DFT results

When SrZrN2 (I4_1/amd) is calculated with DFT-r2SCAN, the per-atom electron population of the occupied Zr(4d) states is 2.1, the occupied Zr 4d band center relative to the valence band maximum is -2.38 eV, the per-atom electron population of the occupied N(2p) states is 4.4 and the occupied N 2p band center relative to the valence band maximum is -1.85 eV.